H–Si(100)(2×1) with one Si–H bond per dimer atom, surface Si atom (bonded to 3 Si, and to Al of the adsorbate; level with the adsorbate-free surface's top heavy atom) beside the adsorbed product of the step Si-H* + AlMe2(OiPr) → Si-AlMe(OiPr)* + CH4, adsorption density 0.85 nm⁻² | r2SCAN on r2SCAN+rVV10 geometries (remark: the product may have lower forms) | Si Bader charge (ground state) -0.47 e | Si Bader charge (core-hole state, incl. hole charge) -1.57 e
CoSi2(111) without adsorbates, its outer trilayer consisting of one Co plane between two Si planes, surface Si atom (bonded to 3 Co and Si, and to O of the adsorbate; level with the adsorbate-free surface's top heavy atom) beside reacted H2O2 (split into OH (on Si) and OH (on Co and Si)), adsorption density 0.91 nm⁻² | r2SCAN on r2SCAN+rVV10 geometries (remark: other products may be lower) | Si Bader charge (ground state) 1.18 e | Si Bader charge (core-hole state, incl. hole charge) 0.38 e